DFT results

Calculations on Mo(111) with adsorbed cyclo-C(CC)CHCHCHCHCH with rev-vdW-DF2 yield a net Bader charge on the adsorbate of -1.81 e, a work function change on adsorption (one adsorbate per 1.2 nm²) of -0.37 eV and a highest harmonic wavenumber of the adsorbate of 3085 cm-1. With r2SCAN+rVV10, we obtain for Br2 adsorbed on hydroxylated anatase TiO2(001), with 4.7 terminal OH per nm² (coverage 0.78 per nm², intact) (remark: the real surface's reconstruction is left out) a net Bader charge on the adsorbate of -0.06 e and a vacuum level shift on adsorption of 0.22 eV. Calculations on CH2CNHCH2* on Ni(111) with rev-vdW-DF2 yield a net Bader charge on the adsorbate of -0.42 e, a work function change on adsorption (one adsorbate per 0.85 nm²) of -1.07 eV and a highest harmonic wavenumber of the adsorbate of 3295 cm-1. Calculations on AlCl3 on wurtzite ZnO(0001) fluorinated with 5.6 nm⁻² bridging F (associative (non-dissociative) adsorption at 0.92 nm⁻²) with r2SCAN+rVV10 (remark: partly dissociated, with a bond stretched by over 18%; the slab has an unscreened polarization field; at best metastable, as a reacted form is lower in r2SCAN+rVV10; a bond of the surface opens) yield a net Bader charge on the adsorbate of 0.34 e and a vacuum level shift on adsorption of 1.04 eV. Calculations on H2O on amorphous HfO2 (6.7 F per nm²) (associative (non-dissociative) adsorption at 0.84 nm⁻²) with r2SCAN+rVV10 (remark: one small patch, and a learned potential made the glass; the surface is metastable, as it has a lower form; a bond of the surface opens) yield a net Bader charge on the adsorbate of 0.06 e and a vacuum level shift on adsorption of -0.23 eV. Calculations on EtSH adsorbed on bare amorphous InGaZnO4 (coverage 0.86 per nm², intact) with r2SCAN+rVV10 (remark: one small patch, and a learned potential made the glass; at best metastable, as a reacted form is lower in r2SCAN+rVV10) yield a net Bader charge on the adsorbate of 0.13 e and a vacuum level shift on adsorption of -0.56 eV. With r2SCAN+rVV10, we obtain for PhSH adsorbed on TiN(111), with a full layer of O in the places of the next N, and H on one O in three (associative (non-dissociative) adsorption at 1.08 nm⁻²) (remark: an idealized termination) a net Bader charge on the adsorbate of 0.07 e and a work function change on adsorption of 0.06 eV. Calculations on Pt(MeCp)Me3 adsorbed on bare Si0.5Ge0.5(100), with buckled dimers (p(2×2)) (associative (non-dissociative) adsorption at 0.82 nm⁻²) with r2SCAN+rVV10 (remark: partly dissociated, with a bond stretched by over 18%; one random arrangement of the alloy; at best metastable, as a reacted form is lower in r2SCAN+rVV10) yield a net Bader charge on the adsorbate of -0.53 e and a vacuum level shift on adsorption of -0.74 eV. Calculations on Ir(111) with adsorbed cyclo-CCCH2CHCCCH2CH with rev-vdW-DF2 yield a net Bader charge on the adsorbate of -0.63 e, a work function change on adsorption (one adsorbate per 1.03 nm²) of -1.15 eV and a highest harmonic wavenumber of the adsorbate of 2996 cm-1. With r2SCAN+rVV10, we obtain for acetylacetone (enol) adsorbed on amorphous SiO2 with 4.1 F per nm² (associative (non-dissociative) adsorption at 0.69 nm⁻²) (remark: one small patch, and a learned potential made the glass; the surface is metastable, as it has a lower form) a net Bader charge on the adsorbate of 0.02 e and a vacuum level shift on adsorption of -0.43 eV. Calculations on RuO4 adsorbed on bare Ru(0001) (coverage 0.99 per nm², intact) with r2SCAN+rVV10 (remark: partly dissociated, with a bond stretched by over 18%; at best metastable, as a reacted form is lower in r2SCAN+rVV10) yield a net Bader charge on the adsorbate of -1.97 e and a work function change on adsorption of 0.40 eV. Calculations on SiF2N(CH3)2 adsorbed on Si-terminated PtSi(011) (axes b < a < c) with rev-vdW-DF2 yield a net Bader charge on the adsorbate of 0.01 e, a work function change on adsorption (one adsorbate per 1.58 nm²) of -0.49 eV and a highest harmonic wavenumber of the adsorbate of 3048 cm-1. Calculations on TiBr4(ads) on clean Cu(111) (associative (non-dissociative) adsorption at 1.14 nm⁻²) with r2SCAN+rVV10 yield a net Bader charge on the adsorbate of -0.50 e and a work function change on adsorption of -0.14 eV. Calculations on Hf(NEtMe)4 adsorbed on bare monoclinic ZrO2(-111) (associative (non-dissociative) adsorption at 0.75 nm⁻²) with r2SCAN+rVV10 yield a net Bader charge on the adsorbate of 0.10 e and a vacuum level shift on adsorption of -0.52 eV. With rev-vdW-DF2, we obtain for adsorbed AlH(CH3) on Al/Co-terminated CoAl(110) a net Bader charge on the adsorbate of 0.69 e, a work function change on adsorption (one adsorbate per 0.91 nm²) of -0.32 eV and a highest harmonic wavenumber of the adsorbate of 3024 cm-1. With rev-vdW-DF2, we obtain for B2 adsorbed on Al-terminated θ-CuAl2(001) a net Bader charge on the adsorbate of -2.77 e, a work function change on adsorption (one adsorbate per 1.46 nm²) of 0.34 eV and a highest harmonic wavenumber of the adsorbate of 1185 cm-1.